Calculated properties

compound  symmetry  system  method  remark  E_surf [J/m2]
NaScSi2O6  C2/c  (110) surface  r²SCAN  -  1.0
TaAs  I41md  (107) surface  r²SCAN  -  2.1
Fe4CoAl  P3m1  (01-12) surface  r²SCAN  -  2.4
Y3MoO6  R-3  (0001) surface  r²SCAN+U  -  1.4
Ca2AlCrO5  Ima2  (3 0 1) surface  r²SCAN  may be polar  1.7
RbHCl2  I4/mcm  (213) surface  r²SCAN  -  0.2
CaAl2As2O7  R32  (11-20) surface  r²SCAN  -  0.8
Ba3ZnO4  R-3c  (01-15) surface  r²SCAN  perhaps lowered by a distortion  0.7
A15 Ta3Sn  -  (1 1 1) surface  r²SCAN  -  2.1
Ba2RhO4  I4/mmm  (0 0 1) surface  r²SCAN  -  0.5
Ti2Ni3Zn  P-3m1  (0001) surface, ISPIN = 1  GGA-PBEsol  -  2.1
CaMnFeGe2  P4/nmm  (1 0 2) surface  r²SCAN  -  1.1
CaB4  P4/mbm  (2 0 1) surface  r²SCAN  -  1.8
MnNi2  Cmmm  (1 1 1) surface  r²SCAN  -  2.3
ZrNiZn4  Cmcm  (112) surface, no spin  r²SCAN  -  1.5
Mn5Si3-type Nb5Si3  -  (0001) surface  r²SCAN  -  2.0
Y3Ni2Ga7  Cmmm  (0 1 0) surface, ISPIN = 1  r²SCAN  -  1.0
LaBi3S6  P2_1/m  (1 0 -1) surface  r²SCAN+rVV10  -  0.4
CsSbO2  C2/c  (13-1) surface  r²SCAN  -  0.2
La2Os  Pnma  (110) surface  r²SCAN  -  0.9
LiPbCl3  R3c  (01-12) surface  r²SCAN+rVV10  -  0.3
V2Mo2C3  C2/m  (1 0 1) surface  r²SCAN  -  2.0
Th2NiP2  P6_3/mmc  (10-12) surface, ISPIN = 1  r²SCAN  -  1.5
Ca2ZnGe3  Fddd  (1 1 2) surface  r²SCAN  -  0.7
Ru2Si  Pnma  (0 1 0) surface  r²SCAN  -  2.4
TiV2C2  Immm  (0 0 1) surface  r²SCAN  -  3.0
double perovskite Ca2NiWO6  -  (1 0 -1) surface  r²SCAN+U  -  1.2
ZrMnSi  Pnma  (210) surface  r²SCAN  -  1.9
Ge3Te2Se  P-3m1  (10-11) surface  r²SCAN+rVV10  perhaps lowered by a distortion  0.4
FeB-type MnB  Pnma  (1 0 2) surface  r²SCAN  -  2.9
Mn2Co3Al  P-3m1  (10-13) surface  r²SCAN  -  2.5
YSb3Te6  R3m  (0001) surface  r²SCAN  -  0.1